Simulation summary

Compound  Case  Method  Remark  Result
RhCl(PF3)2* → RhCl(PF3)* + PF3* on NH-precovered Rh(111) (3.8 NH/nm²)  surface cell area 1.57 nm²  r2SCAN+rVV10//rev-vdW-DF2  the same calculation in rev-vdW-DF2 missed its lab check on clean surfaces' barriers; the slab's lower magnetic state isn't used  TS energy vs. gas-phase reactant -3.48 eV; TS energy shift, covered minus clean surface, gas-referenced 0.19 eV
HCOOH* → CHOH* + O* on Ru(0001) precovered with 5.9 CO/nm²  surface cell area 1.02 nm²  RPBE//rev-vdW-DF2  any barrier to entering the layer is left out  TS energy vs. gas-phase reactant 1.25 eV
SiH3Cl_ad → SiH3_ad + Cl_ad on PtSi (011) (Si-terminated, axes b < a < c)  -  RPBE//rev-vdW-DF2  -  TS energy vs. gas-phase reactant 0.88 eV
reaction Al(CH3CH(CH2)CH3)3* → Al(CH3CH(CH2)CH3)2* + CH3CH(CH2)CH3* on Al/Ni-terminated NiAl(110) precovered with 1.8 (Cp) per nm²  surface cell area 1.64 nm²  rev-vdW-DF2  this method missed its lab check on clean surfaces' barriers; the saddle has no imaginary mode on a rigid slab; getting through the layer probably has a higher barrier  TS energy vs. gas-phase reactant -0.75 eV
Ir(211): SiH3OC(CH3)(CHC(CH3)(O))* -> SiH2OC(CH3)(CHC(CH3)(O))* + H*  -  r2SCAN+rVV10//rev-vdW-DF2  the same calculation in rev-vdW-DF2 missed its lab check; it probably has a faster way to split; the saddle is mainly another motion than the bond's breaking  TS energy vs. gas-phase reactant -3.13 eV
the reaction SiF2I2* → SiFI2* + F* on Si-terminated C49-TiSi2(021) (axes a < c < b)  -  RPBE//rev-vdW-DF2  the path may rise further; only an estimate, as no saddle converged  TS energy vs. gas-phase reactant 1.04 eV
HCOOH* → COOH* + H* on Mo(110) precovered with 2.7 CH2CHCH2/nm²  surface cell area 1.12 nm²  RPBE//rev-vdW-DF2  any barrier to entering the layer is left out  TS energy vs. gas-phase reactant -0.07 eV
surface reaction Si3H8_ads → SiH3SiH2_ads + SiH3_ads on tetragonal MoSi2(112), Si termination  -  RPBE//rev-vdW-DF2  -  TS energy vs. gas-phase reactant 1.03 eV
breakdown of AlH(CH3)F already adsorbed on Al/Ir-terminated IrAl(110) into AlHF* and CH3*  -  rev-vdW-DF2  this method missed its lab check  TS energy vs. gas-phase reactant -2.20 eV
the reaction SiFI3* → SiFI2* + I* on Si-terminated CoSi2(111)  -  RPBE//rev-vdW-DF2  -  TS energy vs. gas-phase reactant 0.87 eV
loss of one I atom from adsorbed SiF2I2 to the surface, forming SiF2I* and I*, on Si-terminated WSi2(112) in the tetragonal phase  -  RPBE//rev-vdW-DF2  -  TS energy vs. gas-phase reactant 0.57 eV
Al(iPr-amd)(C2H5)2* → Al(C2H5)2* + iPr-amd* on Al/Co-terminated CoAl(110)  iPr-amd: N,N'-diisopropylacetamidinate  RPBE//rev-vdW-DF2  the top lies below the separated reactants or products  TS energy vs. gas-phase reactant 1.31 eV
dissociation of SiI3N(C(CH3)(NCH3))(CH3)* into SiI2N(C(CH3)(NCH3))(CH3)* and I* on the Si-terminated (011) surface of MnP-type RhSi (axes b < a < c)  -  rev-vdW-DF2  this method missed its lab check  TS energy vs. gas-phase reactant -1.50 eV
the reaction AlH2(Me-amd)* → AlH2* + Me-amd* on Al/Sc-terminated Al3Sc(111)  Me-amd: N,N'-dimethylacetamidinate  RPBE//rev-vdW-DF2  DFT didn't follow the whole path; the top lies below the separated reactants or products  TS energy vs. gas-phase reactant 0.07 eV
reaction Cu(dmap)2* → Cu(dmap)* + dmap* on Al-terminated θ-CuAl2(001) precovered with 15.9 Al per nm²  1.83 nm² cell, dmap: 1-dimethylamino-2-propoxide  r2SCAN+rVV10//rev-vdW-DF2  the same calculation in rev-vdW-DF2 missed its lab check on clean surfaces' barriers; the surface itself rearranges  TS energy vs. gas-phase reactant -4.41 eV; TS energy shift, covered minus clean surface, gas-referenced 0.24 eV
SiBrCl3_ads → SiCl3_ads + Br_ads on silicon-terminated Mo5Si3(110)  -  RPBE//rev-vdW-DF2  DFT didn't follow the whole path  TS energy vs. gas-phase reactant 1.02 eV
SiHI3(a) → SiHI2(a) + I(a) on the Cu(111) facet  -  RPBE//rev-vdW-DF2  it probably has a faster way to split; a reactant or product has no intact minimum  TS energy vs. gas-phase reactant 0.76 eV
the reaction Ta(CH3)3Cl2* → Ta(CH3)2Cl2* + CH3* on Al-terminated Al3Ta(110)  -  optB88-vdW//rev-vdW-DF2  the same calculation in rev-vdW-DF2 missed its lab check; DFT didn't follow the whole path  TS energy vs. gas-phase reactant -0.28 eV
loss of one H atom from adsorbed C2H2 to the Hf/N-terminated HfN(100) surface, leaving CHC* and H*  -  RPBE//rev-vdW-DF2  -  TS energy vs. gas-phase reactant -0.33 eV